We ran EAM (force field) on WPd<sub>3</sub> (space group I4/mmm) (P = 5 GPa) (remark: without LO-TO splitting) and found that its top optical phonon is 207 cm⁻¹.

We ran DFT (PBEsol) on Zr<sub>3</sub>Rh (space group Pm-3n) (remark: without LO-TO splitting) and found that its top optical phonon is 250 cm⁻¹.

We ran MACE-MPA-0 (machine-learned potential) on LaPt<sub>2</sub>AgSi<sub>2</sub> (space group P-3m1) (remark: without LO-TO splitting) and found that its top optical phonon is 268 cm⁻¹.

When YPdP (space group F-43m) is calculated with PET-OMAD-S+D3(BJ) (machine-learned potential) (remark: without LO-TO splitting), the top optical phonon is 237 cm⁻¹.